Simulation summary

Within r2SCAN, Ni₉Ge₂As (space group P4/mmm, tetragonal) is found to have a lattice parameter a of 3.537 Å and a length of lattice vector c of 10.61 Å.
a (1 1 0)-oriented BaGeAs₂ surface (space group I4̄2d, tetragonal) (7.9 Å film) was studied in PBEsol, where its calculated band gap equals 0.90 eV.
Within r2SCAN, a (1 1 0)-oriented Ca₂Sn₂AsP surface (space group P4mm, tetragonal) (11.8 Å film) is found to have a mean NN distance of 2.636 Å, a film thickness (nucleus to nucleus) of 9.246 Å and a minimum interatomic distance of 2.442 Å.
Within HSE06, Pd₂Ni (space group P1̄, triclinic) is found to have an electronic density of states near the Fermi level (within about 0.4 eV) of 0.356 states/eV per atom, a spin polarization P close to the Fermi level of -44.62 % and a largest local spin magnetic moment μ_spin of 1.404 μB.
Within BEEF-vdW, N-site O in HfMoN (space group P4/nmm, tetragonal) (1 in 8) (remark: doubtful: it includes the strain energy of another functional's geometry) is found to have a substitutional energy of -1.77 eV.
Within PBEsol, a (112̄0)-oriented SrAgBi surface (space group P6₃mc, hexagonal) (7.3 Å film) is found to have an electron affinity (EA) of 3.71 eV.
Ag-site Cd in Ag₃NbS₄ (space group P4̄3m, cubic) (1 in 12) was studied in r2SCAN, where its substitutional energy equals 0.36 eV.
Within r2SCAN+rVV10, Ge substituting for Si in LaAu6Si2 (space group P4/mmm) (1 in 8) is found to have a substitutional energy of 0.24 eV.
Within WC, a (0001)-oriented Ag₃Sn surface (space group P6₃/mmc, hexagonal) (7.1 Å film) (remark: doubtful: the k-mesh, or the interpolation on it, may be too coarse) is found to have a work function Φ of 4.45 eV.
Within HSE12, the (0001) surface of ScAl2Si2 (space group P-3m1) (12.3 Å film) is found to have a work function Φ of 4.09 eV.
Within OFR2, ZrNbMn₂ (space group P4/mmm, tetragonal) (remark: doubtful: it includes the strain energy of another functional's geometry) is found to have a heat of formation of -0.11 eV/atom.
Ir₂Cu₂SO₅ (space group Cm, monoclinic) was studied in optPBE-vdW (remark: doubtful: it includes the strain energy of another functional's geometry), where its heat of formation equals -0.65 eV/atom.
The (112̄0) face of iron (Fe) (space group P6/mmm, hexagonal) (5.7 Å film) was studied in MGGAC, where its magnetization M equals 2.76 μB per atom.
Within r2SCAN+D3(BJ)-ATM, a (101̄0)-oriented ordered TaW₄.₅Mo₀.₅ surface (space group P3̄m1, trigonal) (7.8 Å film) is found to have an electronic density of states near the Fermi level (within about 0.2 eV) of 0.712 states/eV per atom.
S substituting for O (site 3 of 7) in SrHgAs2O7 (space group P-1) (3.57% S) was studied in HSE06, where its calculated largest gap near EF equals 2.752 eV and its calculated occupied-unoccupied gap equals 2.752 eV.
Ti-site Nb (8-fold site) in Mn5Si3-type pentatitanium trisilicide (1 in 20) was studied in PBEsol, where its electronic density of states near the Fermi level (within about 0.4 eV) equals 0.696 states/eV per atom.
Hf₃Ta₂Ga₃ (space group P3̄1m, trigonal) was studied in HSE06, where its electronic density of states near the Fermi level (within about 0.4 eV) equals 0.350 states/eV per atom.
Within rev-vdW-DF2, 2H-niobium disulfide is found to have an electronic density of states near the Fermi level (within about 0.4 eV) of 0.713 states/eV per atom.
gallium diiodide (GaI₂) (space group C2/m, monoclinic) was studied in LDA, where its calculated largest gap near EF equals 0.989 eV and its calculated occupied-unoccupied gap equals 0.989 eV.
Within HSE06+D3(BJ), Se-site P in germanium diselenide (GeSe₂) (space group C2/m, monoclinic) (1 in 24) is found to have a calculated largest gap near EF of 1.372 eV, a calculated occupied-unoccupied gap of 1.372 eV, a total spin magnetic moment of the cell of 1 μB and a largest local spin magnetic moment μ_spin of 0.458 μB. When undoped GeSe2 (amorphous) is measured, the optical gap is 2.2 eV (optical absorption).
a (1 1 1)-oriented Zr₃Sn surface (space group Pm3̄m, cubic) (12.7 Å film) was studied in v2-sregTM, where its work function Φ equals 4.17 eV.
Within r2SCAN, Ge-site Al in a sheet of germanium selenide (GeSe) (11.1% Al) (remark: doubtful) is found to have a work function Φ of 3.48 eV.
Within LDA, As-site S in Cs₂GeAs₂ (space group Ibam, orthorhombic) (1 in 12) (remark: doubtful) is found to have a calculated largest gap near EF of 0.258 eV.
Within SevenNet-l3i5 (machine-learned potential), Ge-site C (site 2 of 4) in SnSi₂Ge₃ (space group P4̄m2, tetragonal) (1 in 12) is found to have a substitutional energy of 0.99 eV.
Within HSE06, Ba₂CuZn (space group Amm2, orthorhombic) (remark: doubtful: it includes the strain energy of another functional's geometry) is found to have a heat of formation of -0.07 eV/atom.
Within PBEsol, a (0 0 1)-oriented Bi₃GaO₆ surface (space group P2₁/c, monoclinic) (8.1 Å film) is found to have an electron affinity (EA) of 2.77 eV.
Within MACE-MPA-0 (machine-learned potential), a (1 0 0)-oriented Pt₇AlGe₂ surface (space group I4/mmm, tetragonal) (7.9 Å film) is found to have a surface energy per unit area of 1.59 J/m².
a (101̄0)-oriented MgZn₂O₃ surface (space group P3̄m1, trigonal) (10.4 Å film) was studied in r2SCAN, where its surface energy per unit area equals 2.61 J/m².
Within HSE06+D3(BJ), ordered ZrI₀.₅Br₂.₅ (space group Amm2, orthorhombic) is found to have a calculated largest gap near EF of 1.262 eV and a calculated occupied-unoccupied gap of 0.922 eV.
A neutral Mg vacancy (site 2 of 2) in Mg₃Ga₂Si₃N₈ (space group P4̄, tetragonal) (32-atom cell, from the pure elements) was studied in optPBE-vdW (remark: doubtful: it includes the strain energy of another functional's geometry), where its formation energy E_f equals 6.17 eV.
O substituting for N (next to 3 Sc and 3 Ti) in Sc3Ti5N8 (space group R-3m) (12.5% O) was studied in r2SCAN, where its electronic density of states near the Fermi level (within about 0.4 eV) equals 0.376 states/eV per atom.
Within HISS, O-site N (1-fold site) in BaH₅O₃Br (space group P4/nmm, tetragonal) (1 in 12) is found to have a calculated occupied-unoccupied gap of 3.814 eV and a total spin magnetic moment of the cell of 1 μB.